Computed values

r²SCAN with hybrid band edges predicts that the a-Ti0.5Y0.5O1.07N0.46/4H-SiC insulator-semiconductor interface (remark: a learned potential made the glass) has a hole barrier of 1.32 eV.

r²SCAN+rVV10 with HSE06 band edges gives ScPt3 (100)/cubic CsPbBr3 (100) (remark: this method failed a lab check: a barrier's change between two metals on one substrate) a hole barrier of 0.391 eV.

r²SCAN with hybrid band edges gives the a-Al0.5Hf0.5O1.07N0.46/GaN insulator-semiconductor interface (remark: a learned potential made the glass) a hole barrier of 0.150 eV.

r²SCAN with HSE06 band edges gives a film of Y3Au on a-Al2O3 (remark: a learned potential made the glass; doubtful) a hole barrier of 5.03 eV.

r²SCAN with hybrid band edges predicts that the a-Sc0.7Y0.3O1.5/4H-SiC insulator-semiconductor interface (remark: a learned potential made the glass) has a hole barrier of 2.25 eV.

r²SCAN with HSE06 band edges predicts that a film of LaPt on a-Al2O3 (remark: a learned potential made the glass; doubtful) has a hole barrier of 4.94 eV.

r²SCAN with HSE06 band edges gives Rh on amorphous ZrO2 (remark: a learned potential made the glass; doubtful) a hole barrier of 3.15 eV.

r²SCAN with HSE06 band edges predicts that a film of Pd3Al on a-Al2O3 (remark: a learned potential made the glass; doubtful) has a hole barrier of 3.66 eV.